{"compound": "MgRh4CuGa2", "space_group": "P4/mmm", "method": "r2SCAN", "elastic constant (C11) [GPa]": 327, "elastic constant (C12) [GPa]": 105, "elastic constant (C13) [GPa]": 147, "elastic constant (C33) [GPa]": 284, "elastic constant (C44) [GPa]": 110, "elastic constant (C66) [GPa]": 66.4}